Formula & Space group & Case & Method & Remark & Result \\
\hline
PtTe & P63/mmc & (10-10) surface, 7.3 Å film & DFT (PBE) & - & density of states within about 0.2 eV of the Fermi level 0.523 states/eV per atom \\
GaCuTe$_2$ & No. 166 & - & DFT (PBE) & - & density of states within about 0.2 eV of the Fermi level 0.611 states/eV per atom; mean Fermi velocity 6.938 10⁵ m/s \\
B2 AlIr & No. 221 & (110) surface plane, 14.8 Å thick film & DFT (PBEsol) & - & density of states within about 0.2 eV of the Fermi level 0.268 states/eV per atom \\
PdTiSi$_2$ & No. 11 & - & DFT (PBE) & - & density of states within about 0.2 eV of the Fermi level 0.332 states/eV per atom \\
WZrN$_2$ & No. 187 & (11-20) surface plane, 3.6 Å thick film & DFT (PBE) & - & density of states within about 0.2 eV of the Fermi level 0.530 states/eV per atom \\
Ru3Sb & Pm-3m & (111) surface, 4.5 Å film & RPBE & - & density of states within about 0.2 eV of the Fermi level 1.630 states/eV per atom \\
WGeSi & No. 107 & (110) surface plane, 11.6 Å thick film & r2SCAN meta-GGA & - & density of states within about 0.2 eV of the Fermi level 0.570 states/eV per atom \\
CuCo & No. 164 & (10-10) surface plane, 6.5 Å thick film & DFT (PBEsol) & - & density of states within about 0.2 eV of the Fermi level 0.808 states/eV per atom; spin polarisation near the Fermi level -58.40 %; largest spin moment on one atom 1.734 μB \\
AlAs & - & thin (001)-oriented layer, thickness t ≈ 8 Å & DFT (PBEsol) & - & density of states within about 0.2 eV of the Fermi level 0.532 states/eV per atom \\
GaPd$_2$Sb & No. 31 & - & DFT (PBE) & - & density of states within about 0.2 eV of the Fermi level 0.259 states/eV per atom \\
TiMoC2 & R-3m & (10-10) surface, 5.3 Å film & PW91 & - & density of states within about 0.2 eV of the Fermi level 0.544 states/eV per atom \\
Ti$_5$Te$_4$ & No. 87 & - & optB88-vdW & - & density of states within about 0.2 eV of the Fermi level 0.779 states/eV per atom \\
Ga$_5$Mo$_2$ & No. 127 & (100) surface plane, 13.7 Å thick film & DFT (PBE) & - & density of states within about 0.2 eV of the Fermi level 0.573 states/eV per atom \\
MoPAs & No. 36 & - & DFT (PBE) & - & density of states within about 0.2 eV of the Fermi level 0.178 states/eV per atom \\
rock-salt ZrN & - & (110) surface plane, 4.9 Å thick film & DFT (PBE) & - & density of states within about 0.2 eV of the Fermi level 0.627 states/eV per atom \\
Nb$_2$CN & No. 166 & (10-10) surface plane, 5.4 Å thick film & DFT (PBE) & - & density of states within about 0.2 eV of the Fermi level 0.462 states/eV per atom \\
Al$_4$Ni$_3$ & No. 12 & (110) surface plane, 3.6 Å thick film & rev-vdW-DF2 & - & density of states within about 0.2 eV of the Fermi level 0.634 states/eV per atom \\
CoReSi$_2$ & No. 4 & (001) surface plane, 14.0 Å thick film & DFT-LDA & - & density of states within about 0.2 eV of the Fermi level 0.628 states/eV per atom \\
khatyrkite (CuAl$_2$) & - & - & PW91 & - & density of states within about 0.2 eV of the Fermi level 0.334 states/eV per atom \\
CaSi2 & - & (11-20) film, about 12 Å thick, with La for the outermost Ca & DFT (PBE) & - & density of states within about 0.2 eV of the Fermi level 0.269 states/eV per atom \\
TaN & No. 194 & (10-10) surface plane, 7.6 Å thick film & DFT (PBE) & - & density of states within about 0.2 eV of the Fermi level 0.492 states/eV per atom \\
Ti$_2$FeS$_4$ & No. 12 & (001) surface plane, 10.1 Å thick film & DFT (PBE) & doubtful & density of states within about 0.2 eV of the Fermi level 0.507 states/eV per atom \\
Ge2Al2S5 & P-3m1 & - & DFT-LDA & doubtful & density of states within about 0.2 eV of the Fermi level 0.036 states/eV per atom \\
PbGeCTe & No. 160 & two-dimensional (2D) nanosheet, 1 ML & DFT-LDA & - & density of states within about 0.2 eV of the Fermi level 0.221 states/eV per atom \\